| crystal | theory | remark | adatom adsorption energy, E$_{ads}$ = E(slab+atom) − E(slab) − E(atom) [eV] |
|---|---|---|---|
| a single W adatom on Rh(111) under 1.5% of biaxial tension | RPBE | the same calculation in r2SCAN+rVV10 missed its lab check on metal adatoms | -6.065 |
| a single Cu adatom on Au(111) under 1.5% of biaxial compression | RPBE | the same calculation in r2SCAN+rVV10 missed its lab check on metal adatoms | -2.110 |
| single tantalum adatom on copper (100) subjected to 3% in-plane biaxial compression | PBEsol | the same calculation in r2SCAN+rVV10 missed its lab check on metal adatoms; functionals disagree on its spin | -5.209 |
| single F adatom on bare CoSi2(111), ending in a Si-Co-Si trilayer | r2SCAN+rVV10 | not checked against measurements | -4.886 |
| lone Mg adatom on an octahedrally coordinated (1T) PtSe$_{2}$ monolayer | HSE06+D3(BJ)//r2SCAN+rVV10 | the same calculation in r2SCAN+rVV10 missed its lab check on metal adatoms | -0.906 |
| single gold adatom on aluminum (111) subjected to 1.5% in-plane biaxial compression | RPBE | the same calculation in r2SCAN+rVV10 missed its lab check on metal adatoms | -2.844 |
| single Zr atom adsorbed on clean InP(110) | r2SCAN+rVV10 | this method missed its lab check on metal adatoms; the adatom is metastable, as it's lower once it enters or rearranges the surface; it lies within the top layers, so is no ordinary adatom | -4.564 |
| chromium adatom on platinum (100) | RPBE | the same calculation in r2SCAN+rVV10 missed its lab check on metal adatoms | -3.820 |
| Co monomer on Ta(110) with a quarter of the first-layer atoms replaced by Mo | RPBE | the same calculation in r2SCAN+rVV10 missed its lab check on metal adatoms; functionals disagree on its spin; the added element's arrangement is assumed | -4.262 |
| one Fe adatom on a single-layer h-BN sheet | r2SCAN+rVV10 | this method missed its lab check on metal adatoms | -0.390 |
| a single Al adatom on monolayer MoSe2 | r2SCAN+rVV10 | this method missed its lab check on metal adatoms | -1.388 |
| W monomer on Ru(0001) with a quarter of the first-layer atoms replaced by Au | PBEsol | the same calculation in r2SCAN+rVV10 missed its lab check on metal adatoms; the added element's arrangement is assumed | -7.749 |